Simulation summary

## surface reaction SiHCl3(a) → SiCl3(a) + H(a) on the Si termination of hexagonal MoSi2(10-11)
RPBE//rev-vdW-DF2 results
remark: DFT didn't follow the whole path; the reactant is unbound in this method, so this means little
forward activation barrier from the adsorbed reactant: 0.63 eV

## freestanding (010)-oriented Hf0.5Zr0.5O2 thin film 6 cation layers thick, cut from the ferroelectric orthorhombic Pca2_1 phase, polar along c, Hf and Zr ordered in alternate layers, after adsorption of 2 HF on each face of the 27 Å² cell
LDA on r2SCAN+rVV10 geometries results
remark: not checked against measurements; sensitive to the arrangement of H
magnitude of the vacuum potential step across the slab: 0.00 eV

## SiGe (F-43m) at a substitutional B doping level of 3.7×10²⁰ cm⁻³ (Si-site dopant fraction x = 1.56%), ordered alloy supercell, periodic charge-neutral doping, pristine r2SCAN lattice constants, SOC not included
DFT-r2SCAN results
remark: not checked against measurements
VBM position above E_F in the charged, jellium-compensated undoped cell with the same hole count: 0.190 eV

## a-InGaZnO4 (cooling rate 3 K/ps), In atom (with a share of the trapped electrons; neighbours O at 2.07, 2.14, 2.20, 2.28 and 2.43 Å; nearest metal In at 2.85 Å; 1.89 Å from the defect) at an O vacancy holding one H (charge -1; as H on metal; the missing O was bonded to 3 In; nearest metals In at 1.9 Å, In at 1.9 Å, In at 2.0 Å, Zn at 2.9 Å and Ga at 3.5 Å)
LAK on r2SCAN geometries results
remark: such values missed their lab check, which had only other elements; a learned potential made the glass; metals trap two of the electrons, and in HSE06 such forms are almost never as stable as charge +1; includes a lasting rearrangement of the glass; the sign means little, as η is near 1
C_Q(¹¹⁵In): -118 MHz
electric field gradient asymmetry parameter: 0.97

## ionizing collision of an electron with a free GaF(NH2) molecule producing Ga(NH2) + F⁺ + 2e
ωB97M-V//ωB97X-D3(BJ) results
remark: not checked against measurements
thermodynamic threshold (T = 0 K): 20.86 eV

## zinc-blende InP (F-43m), vacancy of P, charge +2, spin 1/2, about C3v symmetry, nucleus: In with 4 P at 2.55 to 2.59 Å, 3.98 Å from the atom with the most spin, mean of 6 alike
r2SCAN on HSE06 geometries results
remark: this charge is never the stable one; the isotropic part lacks core polarization; in a test radical the isotropic part was over 25% off the all-electron value
Fermi contact hyperfine parameter a of ¹¹⁵In: 30.0 MHz
anisotropic ¹¹⁵In hyperfine interaction constant b (A∥ = a + 2b): 2.22 MHz

## a-SiO2 (4.1 OH/nm²), reaction O-H* + Hf(NMe2)4 → O-Hf(NMe2)3* + HNMe2 (Hf(NMe2)4 = tetrakis(dimethylamido)hafnium) at a full inhibitor layer of 1,2,4-triazole (bound by triazole + OH* → C2H2N3* + H2O; 3.4 per nm²), cell footprint 1.45 nm², gas pressure set to 10 Pa
transition-state theory on optB88-vdW//r2SCAN+rVV10 results
remark: not checked against measurements; a higher saddle may lie on the way; an unconfirmed saddle; one patch of a glass that a learned potential made; the slab has a lower form; with estimated vibrations
log10 of the surface reaction rate constant relative to the adsorbed state, k in s⁻¹, T = 250 °C: 2.3

## gallium monoarsenide (F-43m), ordered alloy formed by replacing 1 out of every 4 Ga atoms with Al, P-43m Ga3AlAs4 cell, zero net charge, (111)[11-2] shear deformation with all other strains free to relax
DFT-r2SCAN results
Cauchy shear stress at 1.4% shear strain: 0.51 GPa
Cauchy shear stress at 3.5% shear strain: 1.25 GPa
Cauchy shear stress at 7% shear strain: 2.39 GPa
Cauchy shear stress at 10.5% shear strain: 3.36 GPa
Cauchy shear stress at 14% shear strain: 4.19 GPa
Cauchy shear stress at 17.5% shear strain: 4.87 GPa

## the gas-phase ion-pair formation e⁻ + WCl5(OMe2) → WCl5⁻ + Me2O⁺ + e⁻
r2SCAN-D4//ωB97X-D3(BJ) results
remark: not checked against measurements
thermodynamic threshold (T = 0 K): 7.13 eV

## 2H-MoSe2 (space group P63/mmc) doped with 2.0×10²¹ cm⁻³ chlorine occupying 6.25% of the selenium sites, non-SOC calculation, bulk layered phase, ordered array of charge-neutral dopants, undoped lattice constants from r2SCAN+rVV10
r2SCAN on r2SCAN+rVV10 geometries results
remark: not checked against measurements; one dopant per cell can't show mixed charge states
number of conduction electrons per impurity atom: 1

## BHN(CH3)2 on the (321) surface of molybdenum
RPBE//rev-vdW-DF2 results
remark: the same calculation in rev-vdW-DF2 missed its lab check
ΔE_form (ref. BH3(g), NH3(g), CH4(g), H2(g)): -0.25 eV

## hydroxylated rutile SnO2(110), with 4.7 terminal OH and 4.7 bridging OH per nm², after replacing 2.3 OH per nm² by F, 1.29 nm² surface cell
rev-vdW-DF2//r2SCAN+rVV10 results
remark: sensitive to the slab's thickness
ΔV_vac relative to the unmodified surface, referenced to the bulk-like potential in the slab interior: 0.53 eV

## gaseous IrI⁺, cation of: iridium monoiodide
ωB97M-V//ωB97X-D3(BJ) results
remark: the ion may have a lower form
spin multiplicity of the ground state: 4

## Mo_ad on free-standing ML 2H-MoSe2
DFT-HSE06 results
remark: the same atoms are lower as another defect; not checked against measurements
ΔH_f(q = 0) vs bcc Mo: 4.74 eV
formation energy in charge state 0 with the chemical potentials at the Mo-rich limit: 4.74 eV
formation energy in charge state 0 with the chemical potentials at the Se-rich limit: 7.05 eV

## polar o-ZrO2 with 6.25% of the cations replaced by Dy and 1.56% of the O sites left vacant as compensation, fully relaxed at zero stress, one Zr30Dy2O63 special quasirandom structure, uniform switching path that exchanges the polar and spacer layers
DFT (LDA) results
remark: not checked against measurements
energy barrier to polarisation reversal, ΔE_b: 29.2 meV per formula unit
E_reversed − E_initial (dopants fixed in place): 17.5 meV per formula unit
spontaneous polarization P_s (half the switched charge along c): 49.8 μC cm⁻²

## isolated neutral Li–Na diatomic system, lowest-energy state found, with respect to the isolated atoms
scalar-relativistic r2SCAN results
remark: not checked against measurements
energy relative to the separated atoms at R = 1.2 Å: 5.785 eV
energy relative to the separated atoms at R = 1.3 Å: 4.236 eV
energy relative to the separated atoms at R = 1.4 Å: 3.179 eV
energy relative to the separated atoms at R = 1.5 Å: 2.411 eV
energy relative to the separated atoms at R = 1.6 Å: 1.819 eV
energy relative to the separated atoms at R = 1.8 Å: 0.940 eV

## hydroxylated m-ZrO2(-111) surface (4.5 bridging OH/nm²), tricarbonyl(trimethylenemethane)ruthenium adsorbed on a full inhibitor layer of trimethoxy(propyl)silane (bound by Si(nPr)(OMe)3 + H* → SiC5H13O2* + CH4O; 2.3 per nm²), less one molecule per cell,, 1.33 nm² supercell
ωB97M-V//r2SCAN+rVV10 results
remark: not checked against measurements
energy of molecular adsorption, with negative values meaning bound: -1.20 eV

## bare W(110) slab, reaction TaCl5 → TaCl4* + Cl* at a full inhibitor layer of (dimethylamino)trimethylsilane (bound by SiMe3(NMe2) → SiC5H14N* + ½ H2; 2.0 per nm²), less one molecule per cell,, cell footprint 1.48 nm², gas pressure set to 10 Pa
transition-state theory on r2SCAN+rVV10 results
remark: not checked against measurements; the product can fall back, so it assumes a further step that takes 1 s; with estimated vibrations
lg(r_net / s⁻¹) per site, competing pathways excluded, T = 250 °C: 3.1
lg(r_net / s⁻¹) per site, competing pathways excluded, T = 400 °C: 2.4
lg(r_net / s⁻¹) per site, competing pathways excluded, T = 550 °C: 2.0

## monoclinic HfO2 (P21/c), Si on Hf's site next to a vacancy of O, charge -1, spin 1/2, on the O site with 3 Hf at a mean 2.08 Å, about C1 symmetry, nucleus: Hf with 6 O at 2.02 to 2.27 Å and 1 Si at 2.75 Å, 2.75 Å from the atom with the most spin
PBEsol on HSE06 geometries results
remark: the isotropic part lacks core polarization
A_iso(¹⁷⁷Hf): 36.8 MHz
dipolar ¹⁷⁷Hf hyperfine coupling constant T (A∥ = a_iso + 2T): 7.96 MHz

## a-Al2O3 (7.2 OH/nm²), reaction [C8H17S]* + MoCl5 → Cl* + [C8H17S]MoCl4 at a full inhibitor layer of 1-octanethiol (bound by OctSH + OH* → C8H17S* + H2O; 4.5 per nm²), less one molecule per cell,, cell footprint 1.11 nm², gas pressure set to 10 Pa
transition-state theory on HSE06-D3(BJ)//r2SCAN+rVV10 results
remark: not checked against measurements; from a constrained structure, not a true saddle; in the adsorbed product the ligand only bridges to the surface; one patch of a glass that a learned potential made; the slab has a lower form; the true top may be higher; with estimated vibrations
lg(r_net / s⁻¹) per site, competing pathways excluded, T = 250 °C: 4.1
lg(r_net / s⁻¹) per site, competing pathways excluded, T = 400 °C: 3.8
lg(r_net / s⁻¹) per site, competing pathways excluded, T = 550 °C: 3.0

## polar orthorhombic (Pca21) Hf0.5Zr0.5O2 with La on 6.25% of the cation sites and compensating vacancies on 1.56% of the O sites, clamped to the polar phase's (111) plane at +2% biaxial strain, in its own lowest orientation, one quasi-random Hf15Zr15La2O63 cell
DFT-r2SCAN results
remark: not checked against measurements
shortest edge length of the pseudo-cubic unit cell: 5.123 Å
median of the three pseudocubic lattice parameters: 5.155 Å
largest pseudocubic lattice parameter: 5.342 Å

## isolated neutral Na–Co diatomic system, lowest-lying state found, classical elastic scattering, repulsive part of the interaction, vs. relative kinetic energy
scalar-relativistic ωB97M-V results
remark: not checked against measurements
diffusion cross-section Q⁽¹⁾ at E = 100 eV: 2.69 Å²
diffusion cross-section Q⁽¹⁾ at E = 300 eV: 1.52 Å²
diffusion cross-section Q⁽¹⁾ at E = 1000 eV: 0.714 Å²
diffusion cross-section Q⁽¹⁾ at E = 3000 eV: 0.331 Å²

## amorphous Ga-Zn oxide (Ga:Zn = 2:1), O atom (bonded to 2 Ga and 2 Zn; to 2 Ga and 1 Zn without the defect; 3.68 Å from the defect) at interstitial H (charge +1; as a hydroxyl; nearest metals Ga at 2.4 Å, Ga at 2.5 Å, Zn at 2.8 Å, Zn at 2.9 Å and Zn at 3.3 Å)
HSE06 on r2SCAN geometries results
remark: such values missed their lab check; a learned potential made the glass; includes a lasting rearrangement of the glass
electric quadrupole coupling constant C_Q of the O-17 nucleus: 3.48 MHz

## amorphous SiOCN (hydrogen content 11 at.%, cell composition Si40O40N18C10H14), one HF molecule
transition-state theory on rev-vdW-DF2 on r2SCAN+rVV10 geometries results
remark: not checked against measurements; the glass is a bond-switching model; may hold only below about 10^0 Pa; for the intact gas, which may also react with the glass; uncertain by an order of magnitude or more; a real film may be far more permeable; in some cells one of the path's saddles is unconfirmed, so the barrier may be too low, or the gas only turns or shifts at the saddle
log₁₀[P/(mol m⁻¹ s⁻¹ Pa⁻¹)] for the dilute gas at 25 °C, 5-cell median: -12.6